Crystal	Space group	Case	Functional	Remark	Result
NbTaZr	P3m1, no. 156	-	HSE12s	-	density of states within about 0.2 eV of the Fermi energy 1.070 states/eV per atom; ⟨v_F⟩ 3.720 10⁵ m/s
Ag2Ir5	I4/mmm	-	mBEEF	-	density of states within about 0.2 eV of the Fermi energy 0.762 states/eV per atom
CuMg4O5	Immm, no. 71	-	r²SCAN	doubtful: the average over energy may be far from the value at the Fermi level itself, and can even change the other way	density of states within about 0.2 eV of the Fermi energy 0.261 states/eV per atom
MoAs2	Cmc21	+2% biaxial strain in the (001) plane, other dimensions held	r²SCAN	-	density of states within about 0.2 eV of the Fermi energy 0.190 states/eV per atom; strain-induced change in total energy 14.53 meV per atom; average in-plane stress (σ_xx + σ_yy)/2 (tensile > 0) 6.663 GPa
Fe5Nb4Ge	P4/mmm, no. 123	-	MS-B86bl	-	density of states within about 0.2 eV of the Fermi energy 0.787 states/eV per atom; degree of spin polarisation around E_F 32.09 %; largest on-site spin moment 1.555 μB
InPt6Cr	P4/mmm, no. 123	-	PBEsol+SOC	-	density of states within about 0.2 eV of the Fermi energy 1.025 states/eV per atom; largest on-site spin moment 2.426 μB; maximum absolute m_orb over all atomic sites 0.141 μB
AlSrB2O6	R-3, no. 148	under 8 GPa	WC	-	density of states within about 0.2 eV of the Fermi energy 0.778 states/eV per atom
Mg4LaGa3	P4/mmm	-	r²SCAN	-	density of states within about 0.2 eV of the Fermi energy 0.351 states/eV per atom; VRH shear modulus G 39.40 GPa; Young's modulus (Voigt–Reuss–Hill average) 95.18 GPa; elastic stiffness coefficient c11 101.7 GPa; elastic stiffness coefficient c12 31.55 GPa; elastic stiffness coefficient c13 29.19 GPa
TiS	P-6m2, no. 187	-	LDA	-	density of states within about 0.2 eV of the Fermi energy 0.218 states/eV per atom; ⟨v_F⟩ 2.139 10⁵ m/s
Ti5Se4	I4/m, no. 87	-	LDA	-	density of states within about 0.2 eV of the Fermi energy 0.722 states/eV per atom
Zr5Cu3	P4/mmm	+1.5% biaxial strain in the (001) plane	MS-PBEl	-	density of states within about 0.2 eV of the Fermi energy 0.895 states/eV per atom; strain-induced change in total energy 3.550 meV per atom; average in-plane stress (σ_xx + σ_yy)/2 (tensile > 0) 2.101 GPa
Cu2GeTe3	Imm2, no. 44	uniaxial strain ε = -0.5% along [001]	r²SCAN	-	density of states within about 0.2 eV of the Fermi energy 0.157 states/eV per atom